O11P4Pd2S (space group P2) | r²SCAN (remark: doubtful: the cell and its end members may not have kept one structure) | ΔH_mix relative to PdP2O6 (Pmna) and PdP2S6 (Pmna): 53.6 meV per atom